Simulation summary

formula & method & result \\
\hline
tetragonal HfO2(001)/ZnSe(100) interface & r²SCAN+rVV10 with HSE06 band edges & valence-band offset (film minus the substrate) -3.66 eV; conduction-band offset (film minus the substrate) 0.30 eV \\
Gd3GaO6(110) with a cubic CdSe(110) overlayer & r²SCAN+rVV10 & ideal work of separation (W_sep) 0.66 J/m²; shortest nearest-neighbour distance across the interface 2.23 Å; interface dipole potential 1.21 eV \\